We ran HSE06 on HgTl2SnI4 (C2/m) and found that its calculated energy gap is 2.3 eV. When LiScAgGa (I-4m2) is calculated with HSE06 (remark: doubtful: the gap is so narrow that the bands may be crossed or inverted), the calculated energy gap is 0.1 eV. When TaNi2Al3 (P4/mmm) is calculated with PBEsol, the calculated energy gap is 0.0 eV. When ordered Mg0.5Zn0.5S0.75Se0.25 (P3m1) is calculated with AM05, the calculated energy gap is 1.9 eV. We ran DD-RSH-CAM+SOC on scheelite LuVO4 (sheared by +1.5% between the [100] and [001] axes) and found that its calculated energy gap is 5.5 eV. As measured, unstrained LuVO4 (I41/amd) has a band gap of 3.8 eV (single crystal). When TaPd2Pt (P4/mmm) is calculated with HISS, the calculated energy gap is 0.0 eV. When ordered Mg0.875Cd0.125O (Cmmm) is calculated with WC, the calculated energy gap is 2.6 eV. When Mg6TeS5 (Pm) is calculated with DD-r²SCANH, the calculated energy gap is 3.8 eV. We ran HSE06 on alpha-CuInSe2 (uniaxial ε_[110] = +1.6%, ε_⊥ = 0) and found that its calculated energy gap is 0.7 eV. As measured, unstrained CuInSe2 (chalcopyrite, I-42d) has a band gap of 1.02 eV (300 K). We ran optB88-vdW on In2AlGaP3As (Cm) and found that its calculated energy gap is 0.9 eV. We ran TPSSh on half-Heusler ScPtSb (F-43m) ((110) biaxial strain, ε = -1%) and found that its calculated energy gap is 0.9 eV. We ran HSEsol on KGaGeSeS3 (P1) and found that its calculated energy gap is 3.5 eV.